Computed values

Q: What does LAK on r2SCAN geometries give for a Zn atom (bonded to 4 O; 3.24 Å from the defect) at an O vacancy holding one H (charge +1; as H on metal; the missing O was bonded to 2 In and 2 Zn; nearest metals In at 2.2 Å, Zn at 2.3 Å, Zn at 3.2 Å, In at 3.3 Å and Ga at 3.5 Å) in amorphous InGaZnO4 of low density (5.24 g/cm³) (remark: such values missed their lab check; a learned potential made the glass; includes a lasting rearrangement of the glass; the sign means little, as η is near 1)?
A: The nuclear quadrupole coupling constant C_Q of ⁶⁷Zn is 30.9 MHz.